formula, method, result, experiment
CdSc₂S₄ thiospinel, DFT-HSE06, lattice constant a 10.773 Å, a = 10.733 Å (spinel)
filled skutterudite PrFe₄P₁₂, RPBE, formation energy -0.53 eV per atom, -